{"compound": "BiSb3S4F4", "space_group": "Pm, no. 6", "method": "DFT (LDA)", "remark": "doubtful: the cell and its end members may not have kept one structure", "formation energy referenced to the Pnma phases of BiSF and SbSF [meV atom⁻¹]": 2.084}
{"compound": "Bi3SbS4F4", "space_group": "Pm, no. 6", "method": "r2SCAN+D3(BJ)", "remark": "doubtful: the cell and its end members may not have kept one structure", "formation energy referenced to the Pnma phases of BiSF and SbSF [meV atom⁻¹]": 1.157}